DFT results

one-shot HSE06 on r2SCAN+rVV10 orbitals and geometries run on slab model of the orthorhombic Pca21 ZrO₂ (010) surface (free-standing, 6 cation layers), Al-doped in the outermost cation plane, 2 Zr replaced and 1 O removed per 2×1 cell of 54 Å², no adsorbates, polar axis c (remark: the same calculation in r2SCAN+rVV10 missed its lab check; the doped film is only metastable with the dopants in the middle; includes a rearrangement of a face with the dopants in the middle) finished: segregation energy relative to the film center (negative = favorable) = -0.443 eV per Al